Crystal	Space group	Method	Result
LaMnOTe	P2₁/m	r2SCAN+rVV10	D_calc 6.74 g/cm³; cohesive energy 5.35 eV atom⁻¹; total density of states (TDOS) at EF 0.21 per eV per atom
Bi4O5Se	P2/c	r2SCAN+rVV10	net magnetization 0.0 Bohr magnetons per atom